Computed values

Q: What does r²SCAN give for the asymmetric 52.2° Σ75 (3 -4 0)/(2 -11 10) grain boundary of CsCl-type NiAl with interstitial carbon (stability rank 2 (of 108 sites, from the most stable down) by ML interatomic potential, 0.81 solute atoms per nm² of area) (remark: not checked against measurements; may depend on the cell's size)?
A: The segregation energy with the solute's ground-state site in bulk NiAl taken as zero (negative when bound) is -1.82 eV.